Calculated properties

amorphous sp²-bonded BN, one Xe atom, at one cell's bottleneck, in a ring of 9 B and 9 N atoms, centred 1.52 Å from the nearest atom of the undisturbed glass, closest contact Xe to B 2.63 Å, at the transition state / r2SCAN+rVV10 (remark: the glass is a bond-switching model; bonds of the glass change) / Bader effective charge of xenon: 0.05 e / maximum displacement d_max of any glass atom: 2.16 Å / ΔE_strain of the amorphous host: 3.30 eV / residual deformation energy of the host after guest removal: 0.64 eV
porous organosilicate glass (SiCOH) with two methyl groups to three Si (modelled as Si27C18O45H54), one Xe atom, at one cell's lowest site, centred 3.23 Å from the nearest atom of the undisturbed glass, closest contact Xe to H 3.27 Å, at rest / r2SCAN+rVV10 (remark: the glass is a bond-switching model) / Bader effective charge of xenon: 0.02 e / maximum displacement d_max of any glass atom: 0.09 Å / ΔE_strain of the amorphous host: 0.00 eV